DFT results

1. C₈H₆BrN₃O₂ (#2), (001) biaxial strain, ε = -2.4%: rVV10 energy relative to the unstrained structure 1.745 meV atom⁻¹, average in-plane normal stress (+ tensile, − compressive) -1.242 GPa
2. wurtzite CdS, [1-100] axis strained by +1%, remaining dimensions unchanged: PET-OMAD-S (machine-learned potential) energy relative to the unstrained structure 0.633 meV atom⁻¹, σ_uniaxial (tensile > 0) 0.819 GPa
3. ordered PbZr₀.₅Ti₀.₅O₃ (#25), (001) in-plane biaxial strain of +1.5%, no out-of-plane cell relaxation: MACE-MPA-0 (machine-learned potential) (remark: doubtful: it relaxed to a cell whose proportions differ from the given one's by over 8%) energy relative to the unstrained structure 5.081 meV atom⁻¹, average in-plane normal stress (+ tensile, − compressive) 3.575 GPa
4. BiSnPS₆ (#146), (0001) biaxial strain, ε = +1.5%: r2SCAN+D3(BJ) energy relative to the unstrained structure 3.715 meV atom⁻¹, average in-plane normal stress (+ tensile, − compressive) 1.837 GPa
5. Ba₆SSe₃Te₂ (#12), (100) biaxial strain, ε = -2.4%: GGA-PBEsol energy relative to the unstrained structure 14.81 meV atom⁻¹, average in-plane normal stress (+ tensile, − compressive) -2.776 GPa
6. Ta₃Cr₅ (#65), +3% [010] uniaxial strain: PET-OMAD-S (machine-learned potential) energy relative to the unstrained structure 5.932 meV atom⁻¹, σ_uniaxial (tensile > 0) 4.761 GPa
7. ordered Hf₂Mo₀.₅W₀.₅Pb (#123), (100) in-plane biaxial strain of +3%, no out-of-plane cell relaxation: r²SCAN (remark: doubtful) energy relative to the unstrained structure 29.14 meV atom⁻¹
8. ordered Mg₀.₄Zn₀.₆S₀.₄Te₀.₆ (#160), -1% [1-100] uniaxial strain: PET-MAD-S 1.6 (machine-learned potential) energy relative to the unstrained structure 0.427 meV atom⁻¹, σ_uniaxial (tensile > 0) -0.556 GPa